First-principles data

Within r²SCAN+rVV10, rhombohedral Ge₂Se₃ in #166 is found to have an avg. on-site spring constant k of Ge of 93 N/m and an avg. on-site spring constant k of Se of 89 N/m.

triclinic CoInF₆ in #2 was studied in r²SCAN+U, where its F_vib(50 K) equals 51 meV/atom, its F_vib(100 K) equals 49 meV/atom, its F_vib(200 K) equals 36 meV/atom, its F_vib(298 K) equals 15 meV/atom, its F_vib(600 K) equals -90 meV/atom and its F_vib(1000 K) equals -285 meV/atom.

CuSe2Cl in P21/c was studied in r²SCAN + spin-orbit coupling (remark: The undoped crystal's own electrons and holes change the coefficient by 10 μV/K or more up to 10¹⁸ per cm³ at 600 K and up to 10¹⁹ at 900 K, and the second set's often at heavier doping and lower temperature too. Those values, of which some even have their sign reversed, hang on the gap, and on giving electrons and holes the same relaxation time. r2SCAN usually makes a gap too narrow. HSE06 gives these bands a gap of 1.52 eV), where its intrinsic charge-carrier density (ni, 600 K) equals 2.6e+17 cm^-3 and its intrinsic charge-carrier density (ni, 900 K) equals 5.5e+18 cm^-3.

tetragonal HfZrO₄ in #115 (evaluated at temperature T = 300 K) was studied in r2SCAN, where its frequency at which the normalised accumulated lattice thermal conductivity reaches 50% equals 173 cm-1 and its frequency at which the normalised accumulated lattice thermal conductivity reaches 90% equals 491 cm-1.